{"formula": "CsRh2As2", "sg": "I4/mmm", "xc": "DFT-r2SCAN", "density of states within about 0.2 eV of the Fermi level [states/eV per atom]": 0.305}
{"formula": "Y6N5F", "case": "(010)-oriented film, about 10 Å thick ({110} on the underlying cubic axes), with In for the outermost Y", "xc": "rev-vdW-DF2", "density of states within about 0.2 eV of the Fermi level [states/eV per atom]": 0.167}
{"formula": "CaCuIn", "sg": "P-62m", "case": "(10-10) surface, 6.4 Å film", "xc": "DFT-HSE06", "remark": "doubtful", "density of states within about 0.2 eV of the Fermi level [states/eV per atom]": 0.413}
{"formula": "TiNiCu2", "sg": "P21/m", "xc": "DFT-PBEsol", "density of states within about 0.2 eV of the Fermi level [states/eV per atom]": 0.681, "shear modulus (Hill average) [GPa]": 49.91, "Young's modulus (Hill average) [GPa]": 136.2, "Poisson's ratio (Hill average)": 0.365, "longitudinal speed of sound in a polycrystal [km/s]": 5.429, "transverse speed of sound in a polycrystal [km/s]": 2.504}